With PBEsol, we obtain for a (100)-oriented slab of Ag4Zn5 intermetallic (~8 Å slab cut parallel to {110} of the cubic parent structure, with Mg occupying the outermost Ag sites) a WF of 3.7 eV. Calculations on the rock salt YS (001) surface (film 16.4 angstroms in thickness) with r2SCAN+SOC yield a WF of 2.2 eV. With HSE06, we obtain for the Sc2LaNO2 (11-20) surface (P-3m1, trigonal) (film 9.7 angstroms in thickness) a WF of 2.5 eV. Calculations on a (0001)-oriented surface of cobalt aluminum germanide Co2AlGe2 (P-3m1, trigonal) (film 14.1 angstroms in thickness) with PBEsol yield a WF of 4.8 eV. Calculations on the (110) surface of Sc3CP (Cmcm) (13.3 Å film) with HSE06 yield a WF of 3.5 eV. Calculations on a (100)-oriented surface of manganese germanide Mn5Ge (Cmmm, orthorhombic) (film 7.4 angstroms in thickness) with PBEsol (remark: doubtful) yield a WF of 4.7 eV. With r2SCAN, we obtain for a (11-20)-oriented surface of Ni2AgAl3 intermetallic (P3m1, trigonal) (film 6.9 angstroms in thickness) a WF of 4.3 eV. With LDA, we obtain for a (101)-oriented surface of MnFe2Ni3 intermetallic (P4/mmm, tetragonal) (film 9.5 angstroms in thickness) a WF of 4.4 eV.